Calculated properties

With RPBE on rescaled r2SCAN geometries, we obtain for an unsupported 1.13-nm-thick nanosheet with (110) faces, made of CuAl₂ (#140) (11-atomic-layer slab, both surfaces Al-terminated, unrelaxed spacing of 0.77 Å to the subsurface Cu layer, T = 300 K, transport along [1-1-1]) (remark: not checked against measurements) a Sharvin conductance per unit width of 12.9 G₀/nm, a specific ballistic conductance Gb/A of 0.869 ×10¹⁵ S/m², a (G_bal/A)/(G_bal/A)_bulk of 0.895 and a (σ/τ)/(σ/τ)_bulk at equal constant τ of 0.789. Calculations on an O atom (neighbours Ga at 1.98 Å (which has 6 O), In at 2.06 Å (5 O), In at 2.09 Å (5 O); 3.71 Å from the defect) at an O vacancy holding one H (charge +1; as H on metal; the missing O was bonded to 1 In, 1 Ga and 2 Zn; nearest metals Zn at 1.9 Å, Zn at 2.0 Å, Ga at 2.9 Å, Ga at 3.0 Å and In at 3.7 Å) in amorphous In-Ga-Zn oxide (In:Ga:Zn = 4:2:3) with r2SCAN meta-GGA (remark: such values missed their lab check; a learned potential made the glass; includes a lasting rearrangement of the glass) yield an oxygen-17 quadrupolar coupling C_Q of 5.64 MHz and an asymmetry parameter η of the electric field gradient tensor of 0.73.